{"formula": "PNO2F6", "sg": "C2/m", "case": "at 1 GPa", "xc": "HSE06+D3", "theoretical band gap [eV]": 5.84}